First-principles data

formula, space group, case, experimental value, theory, remark, result
Cu3Ag4Co, "P3m1, No. 156", biaxially strained by -1.5% in the (10-10) plane, -, r2SCAN, -, unit cell dimension c 17.51 Å; ρ 9.839 g/cm³; average distance from each atom to its closest neighbor 2.637 Å; minimum first-shell distance around Co 2.708 Å; longest Co–neighbour distance in the first coordination sphere 2.776 Å; (10-10) out-of-plane strain 1.773 %
B11 AuTi, -, -, -, HSEsol, -, calculated E_g 0.00 eV
TiFe2Si, Fm-3m, -, -, OFR2, -, mean atomic volume 11.1 A^3/atom
In4NAs3, "Pmm2, No. 25", -, -, PBEsol, -, R(589 nm) 34.12 %; refractive index at 589 nm 3.437; extinction coefficient at 589 nm 1.087; refractive index at 193 nm 1.247; extinction coefficient at 193 nm 2.346
Zr5VC6, "C2/m, No. 12", -, -, HSE06, -, calculated E_g 0.00 eV
Ni4PtSr, "P-6m2, No. 187", -, -, LDA, -, magnetic moment 0.13 μB/atom
GeSe2, Fdd2, +2.4% biaxial strain in the (100) plane, unstrained GeSe2 (P21/c): band gap 2.5 eV (crystalline), HSE06, -, calculated lowest direct band-gap energy E_dir 2.597 eV
MoCrB2, "Amm2, No. 38", -, -, HSE06, -, density of states N(E) averaged over approximately E_F ± 0.2 eV 0.342 states/eV per atom; mean magnitude of the group velocity on the Fermi surface 6.413 10⁵ m/s
Ni5Mn2Fe3, "P3m1, No. 156", -, -, r2SCAN, -, calculated E_g 0.00 eV
Y6ScAlN8, P2/m, -, -, HSE06, -, calculated E_g 1.16 eV
Al2CdMn, "I4/mmm, No. 139", -, -, r2SCAN, not the ground state, magnetic moment 0.59 μB/atom
AlAgCu4Co2, "Pmm2, No. 25", -, -, PBEsol, -, formation energy 0.06 eV/atom